AgCu₇Ga₈O₁₆ (space group P1, #1)
functional: r²SCAN
r2SCAN-calculated ε_inf: 5.29

Y4AgSe3 (space group Cmmm)
functional: r2SCAN+rVV10
modulus of rigidity: 34 GPa
E-modulus: 88 GPa

Mg2Hg3Se5 (space group I-4m2)
functional: HSE06
calculated bandgap: 1.09 eV

Ti₃NbC₂ (space group R3̄m, #166), dilute limit of S doping
functional: r²SCAN
E_sol(S_C): -2.56 eV
enthalpy of solution of S substituting for C at the solubility limit: 1.04 eV
volume change per S atom substituting for C: 6.5 Å³

Cu₂CdGeTeSe₃ (space group Cm, #8)
functional: HSE06
calculated bandgap: 0.75 eV

Cu₂CdSnTe₂Se₂ (space group C2, #5), V_Se× center, Se-rich limit
functional: r2SCAN+rVV10
formation energy E_f: 1.96 eV

Sr2GeO4 (space group Pna21), interstitial Al
functional: the study of a defect (r2SCAN, against HSE06's band edges)
E_form (mid-gap Fermi level, growth conditions favoring the defect): 2.39 eV
midgap interstitial formation energy E_form relative to the elemental phase: -0.86 eV

chalcopyrite ZnSnAs2 (space group I-42d), start: r²SCAN
functional: G0W0@r2SCAN
minimum direct G0W0 band gap (r2SCAN starting point): 0.67 eV
energy difference between the lowest direct and fundamental quasiparticle gaps (G₀W₀, r²SCAN starting point): 0.00 eV
lab value: band gap 0.7 eV